Computed values

Compound	Space group	Theory	Formation energy from the elements [eV/atom]
triclinic Hf$_4$NbMoC$_2$N$_4$	P1, #1	PET-MAD-S 1.6 (machine-learned potential)	-1.3